Computed values

Task: estimate the r2SCAN result for Sc2Ni2Ge (Immm, orthorhombic).
Answer: reflectance (λ = 450 nm) 48 %, reflectance (λ = 550 nm) 47 %, reflectance (λ = 633 nm) 50 % and reflectance (λ = 650 nm) 51 %

Task: estimate the r2SCAN result for MgFeRuP2 (I-4m2, tetragonal).
Answer: reflectance (λ = 450 nm) 39 %, reflectance (λ = 550 nm) 42 %, reflectance (λ = 633 nm) 45 % and reflectance (λ = 650 nm) 46 %

Task: estimate the r2SCAN result for HfTiCAs (P-3m1, trigonal).
Answer: reflectance (λ = 450 nm) 43 %, reflectance (λ = 550 nm) 45 %, reflectance (λ = 633 nm) 43 % and reflectance (λ = 650 nm) 44 %

Task: estimate the r2SCAN+rVV10 result for Ba2Ni2Si (R-3m, rhombohedral).
Answer: reflectance (λ = 450 nm) 46 %, reflectance (λ = 550 nm) 45 %, reflectance (λ = 633 nm) 48 % and reflectance (λ = 650 nm) 48 %